First-principles data

compound & case & functional & remark & lg(r_net / s⁻¹) per site, competing pathways excluded, T = 150 °C & lg(r_net / s⁻¹) per site, competing pathways excluded, T = 250 °C & lg(r_net / s⁻¹) per site, competing pathways excluded, T = 350 °C \\
\hline
amorphous SiO2 with 4.1×10¹⁴ OH/cm² & reaction O-H* + HfCl4 → O-HfCl3* + HCl at a full inhibitor layer of (dimethylamino)dimethyl(octyl)silane (bound by SiMe2(nOct)(NMe2) + H* → SiC10H23* + C2H7N; 2.8 per nm²), less one molecule per cell,, 1.45 nm² surface unit cell, gas-phase pressure of 10 Pa & transition-state theory on ωB97M-V//r2SCAN+rVV10 & not checked against measurements; an unconfirmed saddle; one patch of a glass that a learned potential made; the reference layer relaxed to a lower form; the separated products may be too high; the slab has a lower form; with estimated vibrations & 2.2 & 1.8 & 1.4 \\